Calculated properties

We ran RPBE//rev-vdW-DF2 on the loss of one H atom from adsorbed CH3OH to the Rh(111) surface, leaving CH3O* and H*, at an oxygen precoverage of 11.9 atoms per nm² (cell cross-section 1.01 nm^2) (remark: not checked against measurements) and found that its ΔrE for separately adsorbed species is 1.29 eV.

We ran r²SCAN+rVV10 on antipolar Hf0.5Zr0.5O2 (orthorhombic, Pbca, No. 61) with site occupancies of 3.12% La (cation) and 1.56% H (anion) (zero stress, one Zr16Hf15LaO63H special quasirandom structure (SQS)) (remark: not checked against measurements) and found that its calculated energy band gap (counting any defect levels) is 4.4 eV.

When MoO2I2* + H* → MoO2I* + HI* on Mo(110) predosed to 10.7 H per nm² (cell cross-section 1.12 nm^2) is calculated with RPBE//rev-vdW-DF2 (remark: it may split as it lands; the path's real top is probably higher; only an estimate, as no saddle converged), the ETS − EIS, with the reactants adsorbed separately as the initial state is 2.46 eV.

When an iridium atom occupying an indium lattice site in bixbyite indium oxide [Ia-3, no. 206] (charge +3, spin 3/2, on the In site with 6 O at a mean 2.18 Å, about S6 symmetry, nucleus: O with 4 In at 2.09 to 2.29 Å, 4.02 Å from the atom with the most spin, mean of 6 alike) is calculated with r²SCAN on HSE06 geometries, the quadrupolar coupling constant χ of oxygen-17 is -1.66 MHz and the atomic spin population (Voronoi partitioning) is 0.044 electrons.

When a shorted capacitor of polar (Pca21) Hf0.5Zr0.5O2 (111) between Ir(111) electrodes (6 cation planes thick, ordered alloy, fcc Ir strained to fit the film, abrupt single-domain model, polarization counted from cubic fluorite, with 1 O added for each outermost cation at its top interface) is calculated with TASK on r²SCAN+rVV10 geometries (remark: not checked against measurements), the up-minus-down polarization difference in n-type SBH, averaged over both electrodes is -0.15 eV.

When C migration by the interstitial mechanism in W [Pm-3n] (at the highest saddle for diffusion in three dimensions, C next to 5 W) is calculated with r2SCAN (remark: rough, from a coarse k-mesh), the relaxation volume ΔV_rel is 8.1 Å³.

We ran r2SCAN on a silver atom occupying a zinc lattice site paired with a sulfur vacancy in zinc-blende ZnS (q = +1) and found that its q_Bader(S) averaged over 3 atoms 3.0 Å from the defect center is -0.89 e, its q_Bader(Zn) averaged over 3 atoms 3.6 Å from the defect center is 0.91 e, its q_Bader(S) averaged over 4 atoms 4.1 Å from the defect center is -0.93 e, its Bader charge on a single Zn atom at 4.6 Å from the defect centre is 0.94 e, its q_Bader(Zn) averaged over 2 atoms 4.7 Å from the defect center is 0.94 e and its q_Bader(S) averaged over 3 atoms 5.0 Å from the defect center is -0.93 e.

We ran HSE06-D3//r²SCAN+rVV10 on dicobalt hexacarbonyl tert-butylacetylene adsorbed on Si(100)-(2×1), with one NH2 and one H on each dimer, and every NH2 on the same side of the row (coverage 0.42 × 10¹⁴ cm⁻², molecular state) (remark: not checked against measurements) and found that its adsorption energy (negative if bound) is -0.78 eV.

When the reaction SiFI3* → SiI3* + F* on Si-terminated C49-TiSi2(021) (axes a < c < b) is calculated with r²SCAN+rVV10//rev-vdW-DF2 (remark: not checked against measurements; the surface itself rearranges; an adsorbate has partly split), the ΔrE for separately adsorbed species is -1.12 eV.

When the reaction Ni(CH3C(CH2)CH3)Cl* → NiCl* + CH3C(CH2)CH3* on Al-terminated Ni2Al3(10-11) is calculated with RPBE//rev-vdW-DF2, the intrinsic activation energy of the surface step, from the adsorbed reactant is 0.52 eV.

When interstitial-type O defect near the boundary of non-crystalline HfO2 on non-crystalline Al2O3 (3.2 Å deep in amorphous HfO2 measured from interface 2, +2 state with 1 Al, 1 Hf and 1 O neighbours, -2 state with 1 Al and 2 Hf neighbours) is calculated with TASK (remark: one site in one model; a metastable level in HSE06; the same calculation in HSE06 missed its lab check), the Et − Ev (0/-1), a-HfO2 is 1.16 eV.

We ran RPBE on Zr segregant at the coincidence interface between Rh(111) and β-Si3N4(0001) (solute coverage 1 atom per 1.56 nm², 25:3 coincidence cell, 30° rotation, Si3N4 strained 2% and 2%) (remark: the same calculation in r2SCAN missed its lab check; an idealized interface, with no sites tried inside the Si3N4; the fracture surfaces are metastable) and found that its ΔW_sep per solute atom (Rice-Wang), solute on the Rh fracture surface, negative for embrittlement is 0.54 eV.

When an O atom (bonded to 2 In and 2 Zn at 2.00 to 2.34 Å) in non-crystalline In–Ga–Zn oxide with [In]:[Ga]:[Zn] = 1:1:4 (sample 5, generated by quenching, no defect introduced) is calculated with LAK on r²SCAN geometries (remark: such values missed their lab check; a learned potential made the glass), the ¹⁷O quadrupole coupling C_Q (eQV_zz/h) is -1.07 MHz.

When a helium interstitial defect in tetragonal tantalum (Ta) [P42/mnm, no. 136] (a further low-energy defect structure, 4 Ta adjacent to the He atom, which lies 1.83 Å from the closest ideal Ta site) is calculated with r2SCAN (remark: rough, from a coarse k-mesh), the relaxation volume ΔV_rel is 5.2 Å³.

When a rearranged configuration of F-bearing a-HfO2 after HF adsorption at 6.7 molecules/nm² (1.20 nm^2 surface supercell) is calculated with r²SCAN+rVV10 (remark: a rebuilt layer, which a real surface needn't reach; one patch of a glass that a learned potential made), the average length on the unmodified surface of the back bonds to Hf that stay intact, for surface O later lifted and bonded to 2 added H is 1.955 angstrom.

We ran r²SCAN+rVV10 on wz-Zn0.67Mg0.33O alloyed with Se at an anion fraction of 2.08% (zero stress, one Zn32Mg16O47Se SQS supercell, coherent switching path through the planar layered-hexagonal structure) (remark: this method missed its lab check; real films switch at far lower fields) and found that its intrinsic switching field from the maximum slope of the energy path, forward is 12.5 MV/cm and its backward intrinsic coercive field (maximum-slope estimate from the switching path) is 11.4 MV/cm.

When rhenium diffusing by the vacancy mechanism in cubic AlOs [Pm-3m, no. 221] (Al sublattice, paired with V_Al, rich limits at the elemental references or the onset of spontaneous vacancy formation, other compounds not considered) is calculated with RPBE on r²SCAN geometries (remark: the same calculation in r2SCAN missed its lab check; diffusion in real samples may be far faster), the diffusion activation energy at the equilibrium vacancy concentration under Os-rich conditions is 6.71 eV and the diffusion activation energy at the equilibrium vacancy concentration under Al-rich conditions is 7.44 eV.

We ran rev-vdW-DF2 on the band of the bend of OH bonded to Hf and Si (one mode per cell) at the reacting site after the step Hf-O-H* + TiCl4 → Hf-O-TiCl3* + HCl (earlier: HfCl4 binds at O-H and loses Cl as HCl, then H2O replaces the grafted group's Cl with OH, releasing HCl (three times)) on (101) surface of α-cristobalite SiO2 with 4.9 Q³ silanols/nm² (supercell cross-section 1.6 nm²) (remark: not checked against measurements; the product may have lower forms) and found that its out-of-plane IR intensity per cell is 110 km/mol.

When the F_O defect in a-Ga-Zn-O (Ga/Zn = 2/1) (mean for 7 sites with 2 gallium and 1 zinc next to the oxygen being replaced) is calculated with HSE06 (remark: a learned potential made the glass; not checked against measurements), the ΔE_rxn of O vacancy filling (½F2 reference, charge 0 → +1, EF = EC, negative when favored) is -3.86 eV.

We ran PBE0-D3(BJ)/SMD//B3LYP-D4 with no outer waters on the aqueous half-reaction [PtCl(OH)4(H2O)]⁻ + 2 H⁺ + 2 e⁻ ⇌ [PtCl(OH)2(H2O)]⁻ + 2 H2O (remark: the same calculation in ωB97M-V/SMD missed its lab check; the method's mean absolute error on like measurements is 0.38 V) and found that its standard electrode potential vs SHE is 1.02 V.

When dissolved Cr in hexagonal molybdenum phosphide (MoP) [P-6m2, no. 187] (chemical potentials bounded by the elemental phases or spontaneous vacancy formation, competing compounds not considered) is calculated with r2SCAN (remark: not checked against measurements), the equilibrium interstitial diffusion activation energy Q in the Mo-rich limit, measured from its lowest-energy site is 5.16 eV and the equilibrium interstitial diffusion activation energy Q in the P-rich limit, measured from its lowest-energy site is 6.57 eV.

We ran r2SCAN on a gallium atom occupying a silicon lattice site paired with a phosphorus atom occupying a germanium lattice site in zinc-blende GeSi [F-43m, no. 216] (chemically ordered alloy, defect charge 0) (remark: such values missed their lab check; one k-point can split like atoms by about 0.3 eV) and found that its Si 2p binding-energy shift from the defect-free crystal in the initial-state approximation (average of 3 atoms 3.0 Å from the defect center) is 0.47 eV, its Ge 2p binding-energy shift from the defect-free crystal in the initial-state approximation (average of 3 atoms 3.1 Å from the defect center) is -0.33 eV, its Ge 2p binding-energy shift from the defect-free crystal in the initial-state approximation (average of 5 atoms 4.1 Å from the defect center) is 0.10 eV and its Ge 2p binding-energy shift from the defect-free crystal in the initial-state approximation (average of 3 atoms 4.9 Å from the defect center) is 0.09 eV.

We ran r²SCAN molecular dynamics on the recoil ejection of O from the surface of bare non-crystalline Al2O3 (one trajectory with 12.44 eV imparted along the outward normal to O lying 0.71 Å below the uppermost atom and held to the surface by 3 O-Al bonds, 1.11 nm² surface cell at 0 K) (remark: a learned potential made the glass) and found that its normal translational energy En of O at time 50.77 fs is 1.53 eV and its normal translational energy En of O at time 64.24 fs is 1.32 eV.

When MoI4* on Mo3Si(110) (Si-terminated) with 7.4 Cl per nm² pre-adsorbed (cell cross-section 1.35 nm^2) is calculated with optB88-vdW//rev-vdW-DF2 (remark: the same calculation in rev-vdW-DF2 missed its lab check on clean surfaces; the layer rearranges into a higher form than its reference, and a lower one may exist), the adsorption energy E_ads (negative = bound) is -1.23 eV.

We ran PBEsol on Sc,Cl-codoped monoclinic ZrO2 (P21/c) with Sc on 6.25% of cation sites and Cl on 3.12% of anion sites (zero stress, one Zr30Sc2O62Cl2 special quasirandom structure (SQS)) (remark: not checked against measurements) and found that its direction-averaged optical permittivity is 5.38.

We ran HSE06 on r²SCAN+rVV10 geometries on a bilayer of WSiGeN4 (N-Ge-N-W-N-Si-N from the bottom) on WSiGeN4 (N-Si-N-W-N-Ge-N from the bottom) in AbBcBbA BcCaCcB stacking (stacking listed bottom to top, anions in uppercase) (remark: not checked against measurements) and found that its site-averaged interlayer electrostatic potential difference φ_upper − φ_lower is 90.5 mV.

We ran harmonic transition-state theory on r²SCAN+rVV10//rev-vdW-DF2 on Al(C2H5)2(Cp)* → Al(C2H5)(Cp)* + C2H5* on the Al/Ru-terminated RuAl(110) surface (remark: the same calculation in rev-vdW-DF2 missed its lab check on barriers; the slab's lower magnetic state isn't used) and found that its log10 of the reaction probability per gas-surface collision at 300 °C is 0.0.

When the aqueous oxidation of the Ge-Si bond of Ge(OH)3-SiH3 (a cluster model of SiGe) by peracetic acid with HF (3 further explicit waters, etchant at 1 mol/L, its parts already together, multistep oxidation) is calculated with LC-ωPBE-D3(BJ)/SMD//B3LYP-D4 (remark: this method missed its lab check; no saddle was found, so a constrained structure stands in for it), the Gibbs energy of the fifth transition state relative to the separated reactants (Si-O forms, 25 °C) is 15.1 kJ/mol and the Gibbs energy of the seventh transition state relative to the separated reactants (Si-F breaks and H transfer, 25 °C) is 52.9 kJ/mol.

We ran TASK on the Ga_Si substitutional defect near the amorphous SiO2–amorphous InGaZnO4 interface, model 2 (a-SiO2 side, 2.8 Å from interface 1, site with 4 O nearest neighbors) (remark: one site in one model; shallow levels aren't counted; a charge that is stable in HSE06 wasn't tried in r2SCAN) and found that its stable charge q between the valence and conduction band edges of a-InGaZnO4 is -1 e.

We ran r2SCAN on an In atom (bonded to 5 O; 3.09 Å from the defect) at interstitial H (charge +1; as a hydroxyl; nearest metals Zn at 2.5 Å, Zn at 2.5 Å, In at 2.7 Å, In at 2.7 Å and In at 2.8 Å) in amorphous In-Zn-O with In:Zn = 5:1 (remark: such values missed their lab check, which had only other elements; a learned potential made the glass) and found that its C_Q (e²qQ/h) of ¹¹⁵In is -246 MHz and its electric field gradient asymmetry parameter is 0.60.

We ran HSE06 on r²SCAN geometries on an O atom (bonded to 4 In; 3.75 Å from the defect) at interstitial H (charge -1; as a hydroxyl; nearest metals In at 2.5 Å, In at 2.7 Å, In at 2.8 Å, In at 3.2 Å and In at 3.3 Å) in non-crystalline In–Ga–Zn oxide with [In]:[Ga]:[Zn] = 4:1:1 (remark: such values missed their lab check; a learned potential made the glass; metals trap two of the electrons, and in HSE06 such forms are almost never as stable as charge +1; includes a lasting rearrangement of the glass) and found that its ¹⁷O quadrupole coupling C_Q (eQV_zz/h) is 1.25 MHz.

When the ligand transfer F* + Si(CH3)3(NMe2) → NMe2* + SiF(CH3)3, which hands NMe2 to a top In atom (originally bonded to 6 F) on InF3 (01-12) (1.17 nm^2 surface supercell) is calculated with r²SCAN+rVV10 (remark: this method missed its lab check on barriers; a lower path may exist), the intrinsic barrier from the adsorbed state is 0.88 eV, the apparent activation barrier relative to the separated reactants is -0.25 eV and the activation energy of the reverse reaction, measured from the adsorbed products is 0.47 eV.